DFT results

Ag migration by the vacancy mechanism in TiB2 (P6/mmm) (on Ti's site, paired with a vacancy of Ti, rich limits set by the pure elements or spontaneous vacancies, ignoring other compounds) was studied in PBEsol on r²SCAN geometries (remark: the same calculation in r2SCAN missed its lab check; may not be converged with the cell's size; diffusion in real samples may be far faster), where its activation energy for diffusion including vacancy formation in the titanium-rich limit equals 10.78 eV and its activation energy for diffusion including vacancy formation in the boron-rich limit equals 7.39 eV.
aqueous-phase Si–N bond breaking by H3PO4 in silicon nitride modeled by the Si(NH2)2F-NHSiH3 cluster (1 further explicit water, etchant at 1 mol/L, an alternative to the lowest path found, associative path) was studied in ωB97M-V/C-PCM//B3LYP-D4 (remark: this method missed its lab check; ωB97M-V's Si-N barriers are far below those from measured etch rates), where its Gibbs energy of activation at 25 °C taken as the largest increase from the reactants or any preceding minimum equals 45.6 kJ mol⁻¹.